Simulation summary

Compound, Symmetry, Method, Remark, Formation energy [eV/atom]
YLaRu2Sn2, "P4mm, tetragonal", r2SCAN+SOC, -, -0.61
MgAgAl, "Cmcm, orthorhombic", GGA-PBEsol, -, -0.14
NaGaIn2Cl6, "R-3, rhombohedral", GGA-PBEsol, -, -1.14
GeMoO4, I41md, GGA-PBEsol, -, -1.75
TaW2Ga, "P4/mmm, tetragonal", PET-OMAD-S (machine-learned potential), -, 0.08
Ag2ZnCl4, "I-42m, tetragonal", PET-OMat-S (machine-learned potential), -, -0.92
Mg3Cu2Se5, R-3m, MACE-MPA-0 (machine-learned potential), -, -0.68
Sb3GaN2As2, Cmm2, PET-OMat-S (machine-learned potential), -, 0.37
Zn2SnSiAs3P, P1, r²SCAN, -, -0.28
LiRbHgTe, "F-43m, cubic", WC, -, -0.56
full-Heusler MnRu2Sb, -, SevenNet-0 (machine-learned potential), -, -0.15
Rh3PtB4, C222, GGA-PBEsol, doubtful: it relaxed to a cell whose proportions differ from the given one's by over 8%, 0.06
Pd2PtIn3, "P-3m1, trigonal", PET-OMAD-S (machine-learned potential), -, -0.49
ScTiNO2, "I2_12_12_1, orthorhombic", MACE-MPA-0 (machine-learned potential), -, -2.68
Cs2NaAsBr2Cl4, "I4/mmm, tetragonal", HSE, -, -1.49
Ti2ZnSn, "I-4m2, tetragonal", HSE, -, -0.24